Simulation summary

Crystal & Case & Theory & Remark & Result \\
\hline
am-SiO2 with a surface OH concentration of 4.1 per nm² & O atom (in C3H8ClOSi; bonded to H and Si; donating an H bond to O) of the adsorbed product of the step O-Si(nPr)Cl2* + H2O → O-Si(nPr)Cl(OH)* + HCl (earlier: Si(nPr)Cl3 binds at O-H and loses Cl as HCl), surface concentration Γ = 0.69 nm⁻² & PBEsol ΔSCF on r2SCAN+rVV10 geometries & its lab check passed, but had no case like this; one small patch, and a learned potential made the glass; the surface is metastable, as it has a lower form; the product may have lower forms & O 1s core-level binding energy (CLBE, from the surface's pre-adsorption vacuum level, aligned to one measured peak) 538.13 eV; ΔBE(O 1s) vs. the substrate peak -0.03 eV \\
am-Al2O3 with a surface OH concentration of 7.2 per nm² & surface O atom (bonded to H and Al, and to Mo of the adsorbate; 0.5 Å below the adsorbate-free surface's top heavy atom) beside intact adsorbed MoOCl4, surface concentration Γ = 0.90 nm⁻² & HSE06 ΔSCF on r2SCAN+rVV10 geometries & its lab check passed, but had no case like this; one small patch, and a learned potential made the glass; the surface is metastable, as it has a lower form & O 1s core-level binding energy (CLBE, from the surface's pre-adsorption vacuum level, aligned to one measured peak) 536.99 eV; ΔBE(O 1s) vs. the substrate peak 1.00 eV \\
OH-terminated m-HfO2(-111) (terminal OH: 2.3 nm⁻², bridging OH: 2.3 nm⁻²) & surface O atom (bonded to 3 Hf, and to Mo of the adsorbate; 1.3 Å below the adsorbate-free surface's top heavy atom) beside the adsorbed product of the step O-H* + Mo(NtBu)2(NMe2)2 → O-Mo(NtBu)2(NMe2)* + HNMe2, surface concentration Γ = 0.76 nm⁻² & r2SCAN ΔSCF on r2SCAN+rVV10 geometries & its lab check passed, but had no case like this; the product may have lower forms & O 1s core-level binding energy (CLBE, from the surface's pre-adsorption vacuum level, aligned to one measured peak) 535.04 eV; ΔBE(O 1s) vs. the substrate peak -0.17 eV; initial-state contribution to the O 1s core-level shift relative to the substrate peak -0.07 eV; screening component of the substrate-referenced oxygen 1s binding-energy shift -0.10 eV \\
am-InGaZnO4 with a surface OH concentration of 6.9 per nm² & surface O atom (bonded to Ga and In, and to Ga of the adsorbate; 0.4 Å below the adsorbate-free surface's top heavy atom) beside the adsorbed product of the step O-GaEt2* + H2O → O-GaEt(OH)* + C2H6 (earlier: GaEt3 binds at O-H and loses Et as C2H6), surface concentration Γ = 0.86 nm⁻² & HSE06 ΔSCF on r2SCAN+rVV10 geometries & its lab check passed, but had no case like this; one small patch, and a learned potential made the glass; the surface is metastable, as it has a lower form; the product may have lower forms & O 1s core-level binding energy (CLBE, from the surface's pre-adsorption vacuum level, aligned to one measured peak) 534.99 eV; ΔBE(O 1s) vs. the substrate peak 0.46 eV \\
pristine Ru(0001) & O atom (bonded to C, and to Ru of the surface) of intact adsorbed acetic acid, surface concentration Γ = 0.99 nm⁻² & PBEsol ΔSCF on r2SCAN+rVV10 geometries & - & binding energy E_b of the oxygen 1s level with respect to the Fermi energy after calibration to one experimental line 532.24 eV \\